Relaxed structures from a DFT study of interstitial H near the interface of amorphous Al2O3 on monolayer WSe2

They can include metastable forms and reference structures, such as a clean host or a free molecule. Learned potentials proposed many of the starting structures, and made any amorphous part.

A periodic cell (Al64H9O100Se32W16, charge -1), relaxed in r2SCAN+rVV10:
221
Lattice="13.1978 0 0 0 11.4296 0 0 0 19.3007" pbc="T T T"
H 8.569 7.342 0.345
Se 7.448 6.689 1.326
Se 5.639 9.488 1.524
Se 8.974 9.51 1.54
Se 0.719 0.907 1.618
Se 4.004 0.926 1.567
Se 7.312 0.938 1.571
Se 10.612 0.931 1.607
Se 2.351 3.766 1.602
Se 5.655 3.805 1.607
Se 8.938 3.773 1.609
Se 12.242 3.814 1.649
Se 0.707 6.627 1.596
Se 4.045 6.576 1.579
Se 10.628 6.659 1.599
Se 2.353 9.478 1.559
Se 12.261 9.509 1.575
W 7.309 8.477 3.142
W 8.91 5.728 3.199
W 0.705 8.542 3.241
W 4.005 8.496 3.203
W 10.607 8.558 3.236
W 2.375 11.383 3.241
W 5.66 11.392 3.216
W 8.947 11.398 3.246
W 0.709 2.825 3.281
W 4.003 2.811 3.266
W 7.279 2.824 3.267
W 10.596 2.832 3.279
W 2.362 5.672 3.258
W 5.65 5.665 3.332
W 12.258 5.701 3.294
W 12.258 11.393 3.268
Se 5.655 9.459 4.839
Se 0.727 0.905 4.915
Se 4.021 0.889 4.912
Se 7.291 0.902 4.91
Se 10.584 0.91 4.93
Se 2.361 3.771 4.94
Se 8.93 3.805 4.915
Se 0.72 6.644 4.918
Se 3.99 6.632 4.928
Se 7.306 6.66 4.907
Se 10.562 6.655 4.907
Se 2.388 9.461 4.878
Se 8.901 9.456 4.853
Se 12.253 9.489 4.921
Se 5.638 3.75 4.96
Se 12.248 3.782 4.952
H 1.389 7.476 7.031
H 1.748 11.013 7.05
H 9.531 6.205 7.38
H 7.45 8.55 7.646
O 12.359 0.587 7.683
O 6.961 9.378 7.792
O 9.704 10.282 7.76
O 1.49 10.515 7.835
O 1.394 2.268 7.931
O 9.446 5.432 7.944
Al 10.63 0.419 8.014
O 1.317 7.594 7.996
O 6.849 6.114 8.142
O 4.213 7.502 8.129
O 9.099 1.138 8.236
O 6.623 0.483 8.348
O 7.052 3.389 8.326
O 4.271 1.928 8.412
O 11.626 3.21 8.361
O 12.033 5.982 8.365
O 12.128 8.963 8.356
Al 8.031 10.896 8.364
Al 12.964 2.173 8.454
O 4.37 4.73 8.543
Al 5.323 8.927 8.488
O 4.23 10.298 8.626
Al 13.005 10.556 8.584
Al 5.357 3.294 8.694
Al 12.857 7.381 8.729
Al 10.899 4.727 8.832
Al 7.929 4.956 8.812
Al 5.349 6.297 8.895
Al 5.051 0.414 8.998
Al 2.718 7.317 9.047
Al 10.559 9.452 9.048
Al 2.598 2.009 9.085
Al 8.23 2.324 9.11
Al 2.449 10.273 9.374
O 9.29 3.696 9.541
O 11.348 11.03 9.641
O 5.936 8.013 9.83
O 2.301 5.839 9.887
O 9.75 8.209 9.887
O 2.689 0.473 10.028
O 0.717 10.082 10.035
O 8.339 10.475 10.109
O 13.142 1.724 10.232
Al 3.592 4.598 10.21
O 2.87 8.66 10.22
O 2.461 3.173 10.449
O 5.266 3.375 10.534
O 0.102 7.416 10.482
O 5.082 0.618 10.744
O 7.72 1.741 10.666
O 7.578 5.015 10.67
O 10.615 5.491 10.663
O 4.907 5.913 10.659
Al 11.932 0.702 11.136
Al 0.986 5.963 11.131
Al 8.493 8.947 11.116
Al 9.205 4.414 11.244
O 0.038 4.439 11.266
Al 10.664 7.242 11.285
Al 13.161 9.196 11.382
Al 8.532 0.269 11.453
Al 0.883 2.778 11.506
Al 5.724 7.636 11.502
Al 6.126 1.802 11.562
Al 6.009 4.732 11.595
Al 3.5 0.593 11.673
O 10.219 0.903 11.661
O 11.437 8.839 11.719
O 9.048 7.44 11.98
Al 2.969 8.653 12.01
O 6.866 8.91 12.034
O 10.416 3.452 12.162
Al 11.698 4.706 12.174
O 12.612 10.818 12.245
O 3.586 10.34 12.414
O 1.98 6.199 12.51
O 9.046 10.069 12.492
O 7.037 0.414 12.571
O 1.849 0.984 12.557
O 4.356 7.772 12.642
O 1.288 8.854 12.558
O 12.532 1.829 12.652
O 6.581 3.277 12.663
O 6.417 6.337 12.657
O 11.643 6.459 12.66
O 4.286 1.871 12.812
O 4.484 4.752 13.032
O 1.769 3.442 13.072
O 8.725 5.089 13.14
Al 10.805 9.983 13.076
Al 10.571 1.901 13.222
Al 8.08 6.726 13.171
Al 0.292 0.486 13.48
Al 7.346 9.636 13.613
Al 2.609 5.094 13.724
O 8.711 2.183 13.778
O 12.197 4.273 13.831
Al 4.976 6.452 13.817
Al 2.716 1.944 13.905
Al 5.178 3.199 13.926
Al 7.945 3.757 13.934
O 10.789 0.06 14.058
Al 3.93 10.364 14.146
Al 7.494 0.982 14.159
Al 11.786 7.052 14.293
Al 1.16 8.955 14.299
Al 0.459 3.537 14.38
O 7.871 8.015 14.362
O 10.951 8.673 14.383
O 5.558 9.942 14.637
O 0.473 10.534 14.714
O 3.542 6.182 14.843
O 7.912 10.848 14.802
O 3.315 0.444 14.88
O 6.125 1.793 14.942
O 0.928 1.852 14.866
O 6.527 4.3 14.877
O 2.86 9.088 14.856
O 10.963 2.306 14.979
O 3.644 3.189 14.962
O 0.192 7.628 14.953
O 1.389 4.892 15.05
Al 11.188 4.046 15.325
O 11.071 5.929 15.473
O 5.82 6.947 15.467
Al 10.628 0.641 15.741
O 9.362 4.157 15.892
Al 7.544 7.625 16.103
Al 10.547 8.934 16.129
O 12.773 3.601 16.247
O 8.932 1.189 16.396
Al 4.373 6.421 16.357
Al 5.749 10.131 16.419
O 12.237 0.52 16.542
O 9.394 7.691 16.529
Al 0.181 10.568 16.546
Al 6.596 4.686 16.583
O 9.916 10.468 16.551
Al 8.222 10.895 16.557
Al 3.201 0.508 16.655
Al 6.066 1.751 16.718
Al 0.285 1.855 16.677
Al 3.597 3.465 16.724
Al 0.861 4.797 16.722
Al 9.629 5.918 16.668
Al 3.011 8.952 16.677
Al 0.17 7.796 16.781
O 7.169 9.204 16.835
O 7.747 5.965 16.887
O 12.136 9.06 16.89
Al 8.945 2.806 17.014
O 4.818 4.783 17.003
O 1.325 9.162 17.011
O 4.053 10.374 16.977
O 6.579 0.137 17.093
O 1.498 0.484 17.085
O 4.315 1.861 17.168
O 7.136 3.092 17.269
O 1.987 3.578 17.337
O 3.719 7.592 17.373
O 0.363 6.256 17.474
O 10.463 5.418 18.129
O 10.241 2.827 18.181
H 11.779 2.332 18.349
H 11.342 5.791 18.263
O 12.781 2.15 18.402
H 10.424 3.783 18.377
H 13.157 2.836 18.973

A periodic cell (Al64H9O100Se32W16, charge -1), relaxed in r2SCAN+rVV10:
221
Lattice="13.1978 0 0 0 11.4296 0 0 0 19.3007" pbc="T T T"
H 6.847 10.059 0.362
Se 5.698 9.383 1.359
Se 0.647 0.72 1.633
Se 3.916 0.739 1.572
Se 7.254 0.765 1.57
Se 10.549 0.762 1.624
Se 2.275 3.597 1.597
Se 5.586 3.596 1.598
Se 8.878 3.615 1.634
Se 7.233 6.432 1.574
Se 0.617 6.451 1.631
Se 3.925 6.466 1.585
Se 2.307 9.279 1.602
Se 8.909 9.327 1.568
Se 12.189 9.323 1.606
Se 12.16 3.641 1.68
Se 10.535 6.487 1.652
W 7.189 8.392 3.173
W 5.595 11.175 3.185
W 8.876 11.221 3.249
W 0.644 2.65 3.289
W 3.932 2.642 3.256
W 7.232 2.652 3.284
W 10.516 2.659 3.308
W 2.287 5.489 3.273
W 5.559 5.508 3.256
W 8.877 5.518 3.285
W 12.172 5.527 3.323
W 3.928 8.325 3.308
W 0.627 8.361 3.28
W 10.542 8.386 3.291
W 2.301 11.184 3.263
W 12.188 11.213 3.29
Se 0.666 0.734 4.923
Se 3.961 0.721 4.903
Se 7.204 0.714 4.905
Se 10.513 0.734 4.947
Se 2.297 3.587 4.946
Se 5.57 3.602 4.931
Se 3.927 6.425 4.948
Se 7.206 6.495 4.899
Se 2.292 9.283 4.939
Se 5.575 9.309 4.887
Se 8.823 9.3 4.884
Se 8.858 3.614 4.966
Se 12.186 3.6 4.971
Se 0.646 6.45 4.95
Se 10.511 6.489 4.964
Se 12.186 9.321 4.96
H 1.468 8.02 7.085
H 1.75 11.11 7.077
H 9.552 6.252 7.4
O 12.373 0.63 7.678
H 7.476 8.59 7.661
O 6.984 9.418 7.799
O 9.72 10.304 7.753
O 1.507 10.557 7.83
O 1.413 2.28 7.92
O 9.466 5.468 7.949
Al 10.644 0.441 7.981
O 1.351 7.682 7.987
O 6.877 6.156 8.148
O 4.238 7.542 8.109
O 9.122 1.171 8.222
O 7.073 3.425 8.317
O 12.155 9.011 8.348
O 6.648 0.526 8.353
O 4.292 1.964 8.402
Al 12.982 2.212 8.45
O 11.662 3.268 8.363
O 12.05 6.038 8.36
Al 8.052 10.931 8.362
O 4.394 4.767 8.53
Al 5.342 8.967 8.478
O 4.249 10.337 8.616
Al 13.021 10.607 8.595
Al 5.379 3.329 8.689
Al 12.889 7.431 8.71
Al 10.926 4.776 8.834
Al 7.95 4.988 8.813
Al 5.37 6.337 8.887
Al 5.071 0.452 8.992
Al 2.746 7.365 9.032
Al 10.582 9.487 9.046
Al 2.62 2.044 9.076
Al 8.25 2.355 9.1
Al 2.47 10.312 9.374
O 9.311 3.726 9.536
O 11.37 11.065 9.634
O 5.945 8.049 9.824
O 2.308 5.883 9.85
O 9.777 8.241 9.881
O 2.714 0.513 10.024
O 0.742 10.122 10.037
O 8.371 10.51 10.104
O 13.165 1.756 10.225
Al 3.603 4.644 10.189
O 2.903 8.7 10.216
O 2.478 3.217 10.432
O 5.29 3.406 10.525
O 0.126 7.454 10.468
O 4.918 5.946 10.65
O 5.107 0.65 10.738
O 7.747 1.774 10.659
O 7.599 5.046 10.667
O 10.639 5.523 10.658
Al 11.954 0.737 11.13
Al 1.006 6 11.113
Al 8.524 8.982 11.113
Al 9.228 4.443 11.237
O 0.06 4.475 11.257
Al 10.692 7.275 11.277
Al 8.559 0.303 11.448
Al 13.186 9.228 11.378
Al 0.904 2.814 11.498
Al 5.749 7.677 11.498
Al 6.152 1.835 11.552
Al 6.024 4.765 11.586
Al 3.526 0.627 11.668
O 10.244 0.937 11.658
O 11.462 8.873 11.712
O 9.077 7.473 11.974
Al 2.997 8.688 12.004
O 6.896 8.946 12.027
O 10.441 3.484 12.156
Al 11.723 4.739 12.169
O 12.635 10.852 12.24
O 3.612 10.375 12.407
O 2.018 6.224 12.482
O 9.075 10.103 12.488
O 7.063 0.448 12.565
O 1.876 1.016 12.551
O 12.56 1.865 12.644
O 6.442 6.373 12.644
O 4.383 7.809 12.638
O 1.315 8.884 12.552
O 6.605 3.31 12.652
O 11.673 6.493 12.651
O 4.31 1.906 12.804
O 4.514 4.785 13.025
O 1.796 3.475 13.061
O 8.75 5.12 13.132
Al 10.834 10.019 13.071
Al 10.597 1.935 13.219
Al 8.105 6.757 13.161
Al 0.319 0.52 13.472
Al 7.376 9.671 13.608
Al 2.637 5.127 13.71
O 8.737 2.216 13.775
O 12.223 4.306 13.825
Al 5.004 6.487 13.808
Al 2.743 1.977 13.898
Al 5.204 3.232 13.918
Al 7.964 3.786 13.915
O 10.818 0.095 14.054
Al 3.959 10.399 14.139
Al 7.521 1.014 14.154
Al 11.816 7.088 14.285
Al 1.19 8.991 14.293
Al 0.487 3.571 14.37
O 7.902 8.047 14.352
O 10.981 8.707 14.376
O 5.589 9.977 14.625
O 0.502 10.57 14.707
O 3.568 6.215 14.833
O 2.89 9.122 14.848
O 7.945 10.883 14.797
O 3.346 0.479 14.873
O 6.151 1.831 14.932
O 0.957 1.887 14.857
O 6.556 4.334 14.867
O 0.222 7.663 14.944
O 10.993 2.34 14.974
O 3.67 3.224 14.954
O 1.414 4.929 15.037
Al 11.218 4.079 15.323
O 11.102 5.965 15.465
O 5.848 6.981 15.454
Al 10.656 0.675 15.738
O 9.403 4.191 15.902
Al 7.574 7.658 16.091
Al 10.577 8.969 16.122
O 12.805 3.633 16.243
Al 4.403 6.454 16.347
O 8.965 1.224 16.399
Al 5.78 10.165 16.408
O 12.267 0.555 16.538
O 9.425 7.726 16.527
O 9.946 10.502 16.546
Al 0.211 10.603 16.54
Al 3.235 0.542 16.648
Al 6.631 4.72 16.573
Al 8.251 10.928 16.557
Al 6.097 1.788 16.708
Al 0.317 1.886 16.663
Al 3.63 3.502 16.715
Al 0.892 4.835 16.712
Al 9.662 5.952 16.661
Al 3.042 8.985 16.67
Al 0.201 7.832 16.772
O 7.198 9.237 16.818
O 7.778 6.001 16.875
O 12.167 9.096 16.882
Al 8.983 2.84 17.019
O 4.853 4.817 16.993
O 1.356 9.197 17
O 4.085 10.407 16.969
O 6.606 0.174 17.073
O 1.531 0.518 17.073
O 4.346 1.897 17.162
O 7.169 3.127 17.264
O 2.024 3.625 17.33
O 3.75 7.624 17.364
O 0.395 6.293 17.465
O 10.495 5.461 18.124
O 10.278 2.857 18.19
H 11.373 5.835 18.263
O 12.848 2.174 18.402
H 11.852 2.367 18.37
H 10.462 3.812 18.385
H 0.056 2.836 18.979

A periodic cell (Al64H9O100Se32W16, charge -1), relaxed in r2SCAN+rVV10:
221
Lattice="13.1978 0 0 0 11.4296 0 0 0 19.3007" pbc="T T T"
Se 0.581 0.78 1.61
Se 3.871 0.792 1.576
Se 7.177 0.801 1.575
Se 10.47 0.803 1.6
Se 2.214 3.643 1.584
Se 5.526 3.637 1.587
Se 8.815 3.658 1.615
Se 0.553 6.501 1.593
Se 3.871 6.484 1.555
Se 7.181 6.495 1.573
Se 10.464 6.53 1.628
Se 2.214 9.358 1.565
Se 5.525 9.366 1.552
Se 8.829 9.366 1.571
Se 12.11 9.373 1.589
Se 12.099 3.685 1.654
W 2.224 5.549 3.243
W 5.521 5.552 3.242
W 0.568 8.409 3.245
W 3.875 8.392 3.212
W 7.169 8.408 3.226
W 2.235 11.26 3.249
W 5.524 11.269 3.237
W 8.812 11.265 3.247
W 0.58 2.7 3.272
W 3.866 2.695 3.253
W 7.17 2.693 3.269
W 10.457 2.702 3.286
W 8.814 5.561 3.276
W 12.114 5.577 3.294
W 10.465 8.429 3.272
W 12.125 11.27 3.267
Se 0.593 0.789 4.912
Se 3.88 0.787 4.918
Se 7.164 0.781 4.923
Se 10.459 0.784 4.929
Se 2.229 3.656 4.93
Se 5.513 3.652 4.923
Se 0.585 6.507 4.924
Se 3.872 6.501 4.9
Se 7.154 6.52 4.915
Se 10.459 6.532 4.947
Se 2.244 9.335 4.888
Se 5.506 9.351 4.882
Se 8.793 9.358 4.906
Se 12.129 9.37 4.929
Se 8.805 3.653 4.951
Se 12.122 3.654 4.95
H 1.492 8.113 7.126
H 1.765 11.215 7.157
H 9.553 6.227 7.45
O 12.365 0.61 7.679
H 7.496 8.577 7.721
O 7.003 9.413 7.791
O 9.735 10.294 7.791
O 1.532 10.555 7.823
O 1.437 2.2 7.895
O 9.476 5.411 7.95
O 1.382 7.671 7.981
Al 10.653 0.426 8.08
O 6.909 6.125 8.144
O 4.279 7.558 8.115
O 9.129 1.155 8.288
O 12.057 6.03 8.341
O 12.176 8.992 8.341
O 6.667 0.51 8.389
O 4.308 1.952 8.428
Al 13.003 2.189 8.441
O 11.691 3.26 8.362
O 7.066 3.38 8.368
Al 8.069 10.914 8.42
O 4.402 4.793 8.489
Al 5.373 8.976 8.515
O 4.275 10.341 8.638
Al 13.04 10.59 8.598
Al 5.365 3.343 8.717
Al 12.913 7.411 8.708
Al 10.946 4.761 8.85
Al 7.959 4.942 8.835
Al 5.404 6.336 8.888
Al 5.096 0.454 9.048
Al 2.783 7.351 9.033
Al 2.629 2.026 9.088
Al 10.605 9.453 9.069
Al 8.224 2.307 9.189
Al 2.496 10.298 9.389
O 9.306 3.687 9.572
O 11.403 11.035 9.65
O 2.319 5.868 9.829
O 6.011 8.059 9.838
O 9.776 8.217 9.894
O 2.753 0.498 10.038
O 0.769 10.1 10.03
O 13.192 1.734 10.206
Al 3.626 4.634 10.179
O 2.929 8.681 10.222
O 8.38 10.49 10.151
O 2.449 3.219 10.406
O 5.176 3.487 10.515
O 0.148 7.438 10.459
O 10.646 5.521 10.646
O 4.923 5.989 10.64
O 7.736 1.698 10.748
O 7.589 5.021 10.67
O 5.152 0.608 10.799
Al 11.993 0.727 11.138
Al 1.03 5.986 11.098
O 0.071 4.474 11.244
Al 8.529 8.969 11.164
Al 9.232 4.446 11.257
Al 10.696 7.267 11.284
Al 0.013 9.21 11.375
Al 8.608 0.258 11.536
Al 0.91 2.814 11.491
Al 5.771 7.667 11.512
O 10.284 0.946 11.628
Al 5.998 4.747 11.585
Al 3.543 0.592 11.694
O 11.487 8.864 11.692
Al 6.216 1.661 11.754
O 9.092 7.457 12.004
Al 3.008 8.641 12.018
O 10.48 3.49 12.139
O 6.913 8.937 12.075
Al 11.745 4.744 12.165
O 12.677 10.841 12.23
O 3.612 10.338 12.414
O 2.047 6.215 12.462
O 9.132 10.093 12.505
O 1.913 0.99 12.565
O 12.618 1.872 12.62
O 6.594 3.276 12.634
O 6.452 6.348 12.646
O 11.688 6.491 12.647
O 1.322 8.853 12.554
O 4.403 7.788 12.653
O 7.159 0.369 12.752
O 4.361 1.854 12.829
O 1.818 3.46 13.049
O 4.525 4.765 13.028
O 8.752 5.092 13.107
Al 10.87 10.003 13.068
Al 10.618 1.95 13.188
Al 8.106 6.741 13.187
Al 0.344 0.51 13.473
O 8.776 2.206 13.703
Al 2.656 5.112 13.695
Al 7.318 9.686 13.69
O 12.247 4.316 13.819
Al 5.022 6.459 13.821
Al 2.765 1.954 13.909
Al 5.234 3.208 13.937
Al 7.954 3.744 13.866
O 10.868 0.117 13.993
Al 3.952 10.364 14.148
Al 11.829 7.078 14.285
Al 1.193 8.973 14.293
Al 7.716 0.962 14.412
Al 0.502 3.556 14.355
O 7.882 8.011 14.387
O 11.013 8.7 14.365
O 5.573 9.916 14.608
O 0.514 10.556 14.703
O 6.578 4.331 14.843
O 3.566 6.202 14.822
O 2.885 9.087 14.848
O 3.355 0.453 14.877
O 6.218 1.841 14.942
O 0.982 1.88 14.853
O 11.024 2.342 14.941
O 0.235 7.643 14.95
O 3.687 3.2 14.953
O 1.432 4.91 15.026
O 7.906 10.751 14.996
Al 11.226 4.078 15.31
O 11.114 5.963 15.466
O 5.849 6.896 15.479
Al 10.678 0.668 15.68
O 9.429 4.191 15.899
Al 7.564 7.645 16.135
Al 10.579 8.99 16.104
O 8.879 1.273 16.18
O 12.811 3.629 16.237
Al 4.38 6.423 16.349
Al 5.829 10.161 16.381
O 10.023 10.562 16.433
O 12.29 0.569 16.511
Al 6.626 4.736 16.546
O 9.441 7.738 16.547
Al 0.214 10.597 16.535
Al 3.251 0.504 16.654
Al 6.079 1.788 16.713
Al 0.338 1.885 16.656
Al 3.619 3.481 16.712
Al 0.894 4.833 16.694
Al 9.677 5.953 16.667
Al 3.047 8.957 16.669
Al 0.205 7.826 16.774
O 7.805 5.98 16.895
O 12.173 9.089 16.882
O 4.092 10.368 16.949
Al 8.32 10.944 16.9
Al 8.95 2.831 16.966
O 4.843 4.789 16.993
O 7.07 9.11 16.951
O 1.36 9.191 17.009
O 6.53 0.181 17.081
O 1.543 0.511 17.082
O 4.324 1.888 17.171
O 7.154 3.14 17.262
O 2.012 3.615 17.332
O 3.675 7.557 17.373
O 0.386 6.28 17.468
O 10.527 5.431 18.125
O 10.226 2.794 18.165
H 11.429 5.767 18.201
H 11.822 2.322 18.328
H 10.432 3.749 18.344
O 12.824 2.177 18.394
H 8.586 11.068 18.499
H 13.178 2.911 18.914

A periodic cell (Al64H9O100Se32W16, charge +1), relaxed in r2SCAN+rVV10:
221
Lattice="13.1978 0 0 0 11.4296 0 0 0 19.3007" pbc="T T T"
H 7.396 6.553 0.191
Se 3.966 0.901 1.548
Se 5.625 3.72 1.543
Se 3.953 6.593 1.511
Se 2.32 9.469 1.548
Se 5.616 9.498 1.503
Se 8.968 9.502 1.535
Se 0.696 0.887 1.595
Se 7.295 0.918 1.557
Se 10.602 0.915 1.588
Se 2.317 3.745 1.566
Se 8.944 3.75 1.586
Se 12.224 3.79 1.638
Se 0.669 6.609 1.57
Se 10.613 6.643 1.598
Se 12.233 9.482 1.577
Se 7.308 6.6 1.68
W 3.98 2.798 3.228
W 7.283 2.818 3.24
W 5.57 5.622 3.2
W 2.334 5.659 3.221
W 0.685 8.509 3.231
W 3.996 8.496 3.179
W 7.281 8.597 3.182
W 2.346 11.37 3.234
W 5.624 11.381 3.202
W 8.939 11.381 3.227
W 0.694 2.801 3.261
W 10.572 2.809 3.268
W 8.999 5.636 3.252
W 12.236 5.687 3.276
W 10.577 8.535 3.25
W 12.244 11.379 3.255
Se 7.264 6.634 4.817
Se 0.705 0.893 4.91
Se 3.994 0.895 4.897
Se 7.271 0.897 4.887
Se 10.575 0.893 4.914
Se 2.344 3.762 4.914
Se 5.62 3.757 4.903
Se 8.923 3.755 4.94
Se 12.238 3.762 4.938
Se 0.703 6.61 4.91
Se 3.982 6.609 4.878
Se 10.587 6.64 4.942
Se 2.367 9.439 4.865
Se 5.615 9.474 4.854
Se 8.904 9.477 4.885
Se 12.243 9.473 4.912
H 1.419 8.268 7.226
H 1.707 11.18 7.16
H 9.546 6.289 7.482
O 12.338 0.589 7.674
H 7.442 8.473 7.767
O 6.968 9.325 7.781
O 9.707 10.278 7.754
O 1.475 10.501 7.808
O 1.399 2.196 7.892
O 9.453 5.445 7.929
O 1.332 7.665 7.977
Al 10.622 0.412 8.067
O 6.859 6.122 8.11
O 4.223 7.505 8.099
O 9.087 1.139 8.212
O 6.599 0.426 8.278
O 11.65 3.237 8.325
O 7.06 3.386 8.302
O 12.035 6.006 8.318
O 12.135 8.975 8.33
O 4.277 1.925 8.386
Al 12.966 2.173 8.445
Al 8.023 10.873 8.36
O 4.383 4.726 8.513
Al 5.32 8.929 8.495
O 4.211 10.29 8.601
Al 12.992 10.571 8.604
Al 5.365 3.287 8.698
Al 12.868 7.394 8.714
Al 10.917 4.745 8.825
Al 7.933 4.961 8.8
Al 5.359 6.298 8.881
Al 5.045 0.403 8.975
Al 2.73 7.33 9.024
Al 10.562 9.438 9.042
Al 2.604 2.005 9.067
Al 8.249 2.338 9.104
Al 2.442 10.268 9.383
O 9.306 3.704 9.524
O 11.346 11.024 9.643
O 2.269 5.846 9.819
O 5.935 7.996 9.822
O 9.749 8.193 9.868
O 2.687 0.473 10.011
O 0.716 10.074 10.034
O 8.345 10.467 10.097
O 13.138 1.721 10.215
Al 3.571 4.614 10.168
O 2.885 8.656 10.215
O 2.45 3.185 10.41
O 5.269 3.364 10.519
O 0.082 7.41 10.471
O 7.71 1.725 10.633
O 7.575 5.012 10.647
O 10.631 5.494 10.644
O 4.885 5.904 10.637
O 5.083 0.604 10.719
Al 11.934 0.712 11.148
Al 0.984 5.963 11.105
Al 8.503 8.943 11.114
Al 9.213 4.427 11.231
O 0.041 4.438 11.255
Al 10.677 7.24 11.278
Al 8.531 0.266 11.442
Al 13.158 9.192 11.385
Al 6.118 1.795 11.541
Al 0.888 2.777 11.495
Al 5.729 7.645 11.502
Al 5.997 4.731 11.576
Al 3.503 0.581 11.66
O 10.216 0.908 11.651
O 11.431 8.844 11.706
O 9.058 7.438 11.97
Al 2.969 8.631 12.008
O 6.874 8.912 12.025
O 10.418 3.455 12.15
Al 11.705 4.703 12.17
O 12.615 10.817 12.241
O 3.582 10.33 12.401
O 1.852 0.988 12.538
O 2.016 6.195 12.459
O 9.046 10.071 12.486
O 7.036 0.418 12.554
O 12.535 1.83 12.64
O 6.58 3.273 12.639
O 6.423 6.334 12.634
O 4.367 7.771 12.643
O 1.286 8.841 12.552
O 11.647 6.456 12.656
O 4.294 1.866 12.791
O 4.497 4.749 13.026
O 1.779 3.443 13.055
O 8.73 5.087 13.119
Al 10.804 9.984 13.072
Al 10.568 1.906 13.22
Al 8.085 6.726 13.158
Al 0.299 0.486 13.471
Al 7.352 9.635 13.606
Al 2.621 5.099 13.701
O 8.713 2.184 13.781
O 12.201 4.272 13.827
Al 4.99 6.445 13.806
Al 2.724 1.943 13.886
Al 5.179 3.194 13.911
Al 7.926 3.748 13.874
O 10.788 0.065 14.05
Al 7.489 0.983 14.142
Al 3.933 10.359 14.131
Al 11.796 7.051 14.288
Al 1.165 8.956 14.291
Al 0.472 3.542 14.362
O 7.877 8.012 14.356
O 10.957 8.671 14.376
O 5.563 9.938 14.628
O 0.477 10.534 14.71
O 0.926 1.852 14.85
O 3.552 6.185 14.832
O 2.864 9.086 14.85
O 7.911 10.854 14.797
O 3.318 0.443 14.862
O 6.124 1.797 14.93
O 6.55 4.302 14.861
O 0.202 7.628 14.948
O 10.965 2.31 14.984
O 3.648 3.186 14.951
O 1.396 4.9 15.028
Al 11.203 4.051 15.324
O 11.099 5.937 15.491
O 5.844 6.923 15.462
Al 10.627 0.636 15.734
O 9.4 4.182 15.939
Al 7.546 7.624 16.096
Al 10.55 8.929 16.117
O 12.793 3.602 16.248
Al 4.384 6.42 16.345
O 8.95 1.191 16.418
Al 5.752 10.136 16.406
O 12.23 0.507 16.546
O 9.392 7.687 16.531
O 9.914 10.46 16.546
Al 0.184 10.56 16.538
Al 8.225 10.903 16.548
Al 3.202 0.513 16.634
Al 0.265 1.839 16.641
Al 6.613 4.692 16.563
Al 6.071 1.756 16.703
Al 3.612 3.476 16.71
Al 0.881 4.813 16.704
Al 9.652 5.921 16.681
Al 3.018 8.952 16.666
Al 0.173 7.794 16.771
O 7.163 9.199 16.841
O 12.138 9.056 16.89
Al 8.959 2.813 17.015
O 4.839 4.786 16.999
O 7.743 5.976 16.962
O 1.332 9.158 17.016
O 4.055 10.38 16.973
O 6.584 0.141 17.091
O 1.498 0.494 17.075
O 4.32 1.865 17.163
O 7.145 3.096 17.266
O 2.027 3.644 17.361
O 3.747 7.599 17.37
O 0.359 6.257 17.48
O 10.23 2.856 18.225
O 10.484 5.479 18.175
H 11.403 5.779 18.201
H 11.799 2.362 18.344
O 12.797 2.164 18.396
H 10.421 3.817 18.386
H 0.004 2.904 18.868
